First-principles data

Task: estimate the DFT-HSE06 result for the Al(Si)-H(i) complex in α-quartz SiO2 in P3221, trigonal (in its lowest form at each charge) (remark: not checked against measurements).
Answer: formation energy change ΔE_form of the defect in charge state 0 for a -1.5% hydrostatic change in cell volume 37 meV, formation energy change ΔE_form of the defect in charge state 0 for a +1.5% hydrostatic change in cell volume -37 meV, strain-induced shift in formation energy under -2% in-plane biaxial strain on (001), charge state q = 0 100 meV, strain-induced shift in formation energy under +2% in-plane biaxial strain on (001), charge state q = 0 -108 meV, strain-induced shift in formation energy for the lowest-energy defect orientation, uniaxial stress along [100], -1% strain, q = 0 9 meV and strain-induced shift in formation energy for the lowest-energy defect orientation, uniaxial stress along [100], +1% strain, q = 0 -40 meV

Q: What does DFT-r2SCAN give for C on Si's site next to Ge on Si's site in β-Si3N4 in P63/m (net spin 0 μB at charge -2 and 1 μB at charge -3, in a metastable form at charge -2) (remark: one charge is never the lowest (negative U); this method missed its lab check)?
A: The (-2/-3) charge transition level above the VBM is 4.48 eV and the (-2/-3) charge transition level below the CBM is 0.51 eV.

Task: estimate the rev-vdW-DF2 result for a 2-atom Zn cluster on the bare, p(2×2)-reconstructed Ge(100) surface with buckled dimers (lowest form found, unreacted with the surface) (remark: the same calculation in r2SCAN+rVV10 missed its lab check; may include a change of the surface itself).
Answer: energy per atom to break the cluster up completely into isolated adatoms on the surface 0.03 eV, dissociation energy for loss of one atom as an isolated adatom 0.05 eV, per-atom energy with the bulk metal as zero 0.22 eV and Eb = (E_slab + n E_atom − E_cluster/slab)/n 0.88 eV

Q: What does PBEsol on r2SCAN geometries give for platinum interstitial in amorphous Ta50C25N25 (relaxed from the largest voids, mean over sites) (remark: the same calculation in r2SCAN missed its lab check; a learned potential made the glass; other atoms move most in some hops; the glass settled further at some sites; single hops understate the barrier to diffusion)?
A: The lowest single-hop migration barrier is 1.63 eV.

Task: estimate the binary-encounter-Bethe (BEB) theory on Hartree-Fock orbitals with an ωB97M-V threshold result for gaseous TiCl3 (name: titanium trichloride) (remark: not checked against measurements).
Answer: total electron-impact ionization cross section Q_ion(10 eV) 0.0257 Å², total electron-impact ionization cross section Q_ion(12 eV) 0.125 Å², total electron-impact ionization cross section Q_ion(15 eV) 1.19 Å² and total electron-impact ionization cross section Q_ion(20 eV) 4.32 Å²

Q: What does DFT-PBEsol give for a single Hf adatom at a close-packed step of Rh(100)?
A: The distance to the closest Rh atom at the foot of the step is 2.53 Å, the qB at the foot of the step is 1.39 e and the unsigned Hirshfeld atomic spin moment at the foot of the step is 0.00 μB.

Task: estimate the ωB97M-V//ωB97X-D3(BJ) result for the gas-phase dissociative ionization e⁻ + FeCpMe(CO)2 → FeCp(CO)2 + CH3⁺ + 2 e⁻ (remark: not checked against measurements).
Answer: thermochemical threshold at 0 K 11.55 eV

Task: estimate the DFT-r2SCAN result for an extra F atom in amorphous Ti42C17N41 (mean over cells) (remark: not checked against measurements; a site's energy may be too low, if the glass itself settled; a cell of the glass isn't fully settled; a most stable site has a host atom moved to another place, and a lower one may have been missed; the glass itself settled at a site, which makes this unsure; a learned potential made the glass).
Answer: ΔE_ZPE for the solution energy at the most stable site from F2(g) 0.03 eV

Q: What does DFT-PBEsol give for Nb impurity at the (10-13) symmetric tilt boundary with [1-210] tilt axis in hexagonal close-packed Ru (one solute atom per 0.67 nm²) (remark: only its sign in r2SCAN was checked against measurements)?
A: The Δ(2γ_int) per solute atom in the Rice-Wang model, solute at its most stable site on either fracture surface (negative = embrittling) is 0.01 eV.

Task: estimate the DD-RSH-CAM result for the Be(Ge) defect in rutile GeO2 (remark: the host's gap may be too wide).
Answer: (0/-2) charge transition level above the VBM 2.27 eV and (0/-2) charge transition level below the CBM 2.93 eV

Task: estimate the DFT-HSE06 result for oxygen interstitial close to the amorphous HfO2/amorphous InGaZnO4 interface (5.5 Å into the amorphous HfO2 from interface 2, bonded to 2 Hf + 1 O at charge +2, bonded to 3 Hf at charge -2) (remark: one site in one model; a metastable level; the defect moves or rebonds away from this site; its depth differs with its charge; this method missed its lab check; includes rebonding).
Answer: vertical transition level relative to the a-InGaZnO4 valence band maximum, q = +1 → 0 3.18 eV, E(q = 0, geometry of q = +1) − E(q = 0, relaxed geometry) 1.99 eV and total mass-weighted displacement, +1/0 13.2 amu^½ Å

Task: estimate the r2SCAN+rVV10 result for HfO2 in the monoclinic P21/c phase with cation-site fractions of 3.12% Al and 3.12% Y and a compensating O-site vacancy fraction of 1.56% (stress-free, one quasi-random Hf30AlYO63 cell).
Answer: β angle 99.4 deg and unit-cell volume per cation site 34.21 Å3

Q: What does HSE06 on r2SCAN geometries give for a Zn atom (neighbours O at 1.90, 1.93 and 1.94 Å; H at 1.62 Å; nearest metal Zn at 3.05 Å; 1.62 Å from the defect) at an O vacancy holding two H (charge 0; as two H on metals; the missing O was bonded to 2 In, 1 Ga and 1 Zn; nearest metals Zn at 2.1 Å, In at 2.2 Å, Ga at 2.3 Å, In at 2.4 Å and In at 3.3 Å) in non-crystalline In–Ga–Zn oxide with [In]:[Ga]:[Zn] = 1:2:1 (remark: such values missed their lab check; a learned potential made the glass)?
A: The ⁶⁷Zn quadrupolar coupling constant C_Q is 13.8 MHz and the electric-field-gradient (EFG) asymmetry η is 0.49.

Task: estimate the DFT-HSE06 result for Pd on Cd's site in zinc-blende CdTe in F-43m (net spin 3 μB at charge +1 and 2 μB at charge 0).
Answer: (+1/0) charge transition level above the VBM 0.15 eV and (+1/0) charge transition level below the CBM 1.36 eV

Q: What does transition-state theory on RPBE//r2SCAN+rVV10 give for the reaction H2O(g) → OH* + H* (dissociative adsorption) at facing atoms of two dimer rows (bare Si and bare Si) on clean Si(001)-2×1 (2.36 nm² cell) (remark: r2SCAN+rVV10 missed its lab check on barriers; a state with two lone dangling bonds may have a lower, spin-polarized form)?
A: The log10 of the first-order rate constant in s⁻¹ for barrier crossing from the adsorbed state at 800 °C is 9.8 and the log10 of the first-order rate constant in s⁻¹ for barrier crossing from the adsorbed state at 1000 °C is 10.3.

Q: What does LAK on r2SCAN geometries give for an O atom (bonded to 4 Zn at 1.93 to 2.01 Å) in amorphous Ga-Zn mixed oxide with a molar Ga-to-Zn ratio of 1:5 (defect-free, quenched sample 3) (remark: such values missed their lab check; a learned potential made the glass)?
A: The nuclear quadrupole coupling constant C_Q of ¹⁷O is 2.56 MHz.